DFT results

r2SCAN molecular dynamics predicts that a lattice Si atom given an initial recoil energy in Si3N4 (beta-Si3N4 lattice, 182-atom simulation box at 0 K, single 74 eV recoil event from a site 4-fold coordinated by N, roughly 3° off [-1010], 55° off head-on with a bonded neighbor, N atom 3.2 Å along and 0.9 Å off the launch line) has a primary knock-on atom (PKA) kinetic energy E_k at a simulation time of 3.5 fs of 66.01 eV, a primary knock-on atom (PKA) kinetic energy E_k at a simulation time of 5.05 fs of 61.73 eV, a primary knock-on atom (PKA) kinetic energy E_k at a simulation time of 7.2 fs of 55.82 eV, a primary knock-on atom (PKA) kinetic energy E_k at a simulation time of 11.25 fs of 32.81 eV, a primary knock-on atom (PKA) kinetic energy E_k at a simulation time of 16.58 fs of 19.67 eV and a primary knock-on atom (PKA) kinetic energy E_k at a simulation time of 24.35 fs of 15.09 eV. r2SCAN molecular dynamics predicts that a lattice Al atom given an initial recoil energy in Al2O3 (corundum structure, PKA coordinated by 6 O, 190-atom supercell, T = 0 K, recoil direction about 3° from [11-20] and 29° from the direction to a bonded neighbor, impact parameter 0.2 Å with the Al atom 4.8 Å ahead, single trajectory at a PKA energy of 42.8 eV) has a primary knock-on atom (PKA) kinetic energy E_k at a simulation time of 37.33 fs of 1.06 eV, a primary knock-on atom (PKA) kinetic energy E_k at a simulation time of 54.61 fs of 0.52 eV, a primary knock-on atom (PKA) kinetic energy E_k at a simulation time of 80.36 fs of 0.48 eV, a primary knock-on atom (PKA) kinetic energy E_k at a simulation time of 122.11 fs of 0.14 eV, a primary knock-on atom (PKA) kinetic energy E_k at a simulation time of 181.28 fs of 0.10 eV and a primary knock-on atom (PKA) kinetic energy E_k at a simulation time of 270.17 fs of 0.07 eV.